r2SCAN meta-GGA predicts that In substituting for Si in Zn2Si2PAs3 [C2] (1 in 12) has a lattice parameter a of 12.19 angstrom, a unit-cell parameter b of 5.569 angstrom, a unit-cell parameter c of 5.562 angstrom, a ⟨d$_{NN}$⟩ (dopant site, 4-fold coordination) of 2.560 angstrom and a change in average atomic volume of 1.373 %.